DFT results

Task: estimate the PW91 result for Al₂LaO₆Y (P4/mmm) ((001)-plane biaxial strain: +1.5%).
Answer: strain energy per atom 5.174 meV atom⁻¹ and mean biaxial stress (tension positive) 5.382 GPa

Task: estimate the GGA-PBEsol result for C₂HfTa (R-3m).
Answer: electronic DOS in a window of about ±0.2 eV centered on the Fermi energy 0.289 states/eV per atom and mean Fermi velocity ⟨v_F⟩ 7.316 10⁵ m/s

Task: estimate the GFN1-xTB (tight binding) result for Ge₅Si₂Sn (P3m1) (P3m1 configuration, 40% heteroatomic pairs).
Answer: calculated bandgap energy 0.0 eV

Task: estimate the DFT-LDA result for CuFe₂O₆Sr₃ (P4/mmm).
Answer: volume per atom 12 Å3/atom

Task: estimate the GGA-PBE result for Cd₇Pd (Pmm2).
Answer: volume per atom 21 Å3/atom

Q: What does PET-OMat-S (machine-learned potential) give for TiNb4CN4 (C2/m) (+3% uniaxial strain along [100], other dimensions held)?
A: The strain energy per atom is 12.31 meV atom⁻¹ and the applied uniaxial stress (σ > 0 for tension) is 11.76 GPa.

Q: What does optB88-vdW give for C15 HfNi₂?
A: The ΔE_f is -0.5 eV/atom.

Q: What does PET-MAD-S 1.6 (machine-learned potential) give for CCa₄I₄ (I4/mmm)?
A: The ΔE_f is -1.2 eV/atom.

Q: What does r²SCAN give for NbZr2O6 (P-3m1) (+3.6% biaxial strain in the (0001) plane)?
A: The cell parameter a is 3.702 angstrom, the cell parameter along the c axis is 8.372 angstrom, the volumetric mass density is 6.207 g cm⁻³, the mean nearest-neighbour distance is 2.139 angstrom, the distance from zirconium to the closest atom in its first coordination shell is 2.158 angstrom and the maximum first-shell Zr–neighbour separation r_max is 2.244 angstrom.

Q: What does PBE+D3(BJ) give for Ga₃InSe₄ (P3m1)?
A: The wavenumber of the lowest-lying optical phonon at the Brillouin zone centre (negative if imaginary) is 20.49 cm-1.

Task: estimate the GGA-PBEsol result for Pt6GeAl (P4/mmm) (at 1.5 GPa).
Answer: electronic DOS in a window of about ±0.2 eV centered on the Fermi energy 0.463 states/eV per atom

In experiments on CsH (Fm-3m), the formation enthalpy is -56 kJ/mol, or -0.29 eV/atom.
Q: What does PET-OMat-S (machine-learned potential) give for rock-salt CsH (Fm-3m)?
A: The ΔE_f is -0.2 eV/atom.

Task: estimate the PBE+D3 result for GeN₄Si₂ (Imma).
Answer: calculated lowest direct band-gap energy E_dir 1.731 eV

Q: What does SevenNet-l3i5+D3(BJ) (machine-learned potential) give for Ge₂MgO₆Zn (Pmc2₁)?
A: The wavenumber of the lowest-lying optical phonon at the Brillouin zone centre (negative if imaginary) is 51.86 cm-1.

Q: What does HSE06@PBE give for Al₄Mg₃N₈Zn₃ (C2) (uniaxial [010] strain of +3%)?
A: The calculated lowest direct band-gap energy E_dir is 3.296 eV.

Q: What does GGA-PBE give for monoclinic Cu₂GeS₃ (Cc)?
A: The volume per atom is 19 Å3/atom.